DFT results

- tungsten (W): PBEsol+SOC calculated bandgap 0.00 eV; vs lab value: band gap = 0 eV (a metal, no gap)
- Mg4Cd2S5Se (P3m1), strained +1.5% in shear between [11-20] and [0001]: DFT-HSE06 calculated bandgap 2.28 eV
- URe2 intermetallic (Cmcm), ε_biax = +3% in the (001) plane: DFT-r2SCAN calculated bandgap 0.00 eV
- ScBaSiF (P4/nmm): DFT-PBEsol calculated bandgap 0.49 eV
- SbSe (Imm2), ε_biax = -1.5% in the (010) plane: HSE06+D3(BJ) calculated bandgap 0.00 eV
- manganese chromium fluoride MnCrF5 (C2/c): vdW-DF-C09 calculated bandgap 1.02 eV
- L12 Pd3Fe (Pm-3m), under uniaxial strain of -2.4% in the [110] direction: DFT-HSE06 calculated bandgap 0.00 eV; vs lab value: unstrained Pd3Fe (Pm-3m): band gap = 0 eV (a metal, no gap)
- TiW2S2Se4 (P3m1), under uniaxial strain of -2.4% in the [11-20] direction: DFT (LDA) calculated bandgap 0.00 eV
- vanadium indium oxide V2InO6 (C2/m): TPSS calculated bandgap 0.00 eV
- CaPbTi2O6 (Amm2): DFT-HSE06 calculated bandgap 3.64 eV
- copper mercury titanium sulfide Cu2HgTiS4 (I-42m), under uniaxial strain of +1.5% in the [100] direction: DFT-HSE06 calculated bandgap 1.28 eV
- MgZn2HgSe4 (C2): DFT-PBEsol calculated bandgap 0.85 eV
- potassium aluminum telluride KAlTe2 (P4_2/m), ε_biax = +1.5% in the (001) plane: GW (G0W0 from r2SCAN) calculated bandgap 3.87 eV
- Ba2Pt3CuSn4 intermetallic (P-4m2), pressure: 1.5 GPa: HSEsol calculated bandgap 0.00 eV
- YbPt intermetallic (Pm-3m), ε_biax = +1.2% in the (111) plane: r2SCAN+rVV10 (remark: 4f levels left out) calculated bandgap 0.00 eV
- Co2SiGe (P2_1), lattice parameters set to Ru2SiGe values: DFT-HSE06 calculated bandgap 0.00 eV
- Zn7S3Se4 (Imm2), +1% biaxial strain in the (001) plane: DFT-HSE06 calculated bandgap 2.58 eV
- scandium titanium arsenide ScTi2As (Cmcm): DFT-HSE06 calculated bandgap 0.00 eV
- Hg2STe (Pmc2_1), lattice parameters set to Pb2STe values: PBE0-1/3 calculated bandgap 1.57 eV
- Ga7As6Sb (R3m), (0001)-plane biaxial strain: +3%, cell clamped out of plane: DFT-HSE06 calculated bandgap 0.20 eV
- plutonium dodecaboride (PuB12) (Fm-3m): HSE12s calculated bandgap 0.00 eV
- molybdenum ruthenium iridium oxide MoRuIrO6 (P-3m1), P-3m1 ordering, 33% unlike pairs: DFT (LDA) (remark: not the ground state) calculated bandgap 0.00 eV
- MgY2Ag intermetallic (P4/mmm): DFT-HSE06 calculated bandgap 0.00 eV
- barium bismuth oxide Ba4BiO6 (R-3c), (10-10)-plane biaxial strain: +2.4%, cell clamped out of plane: DFT-r2SCAN calculated bandgap 0.00 eV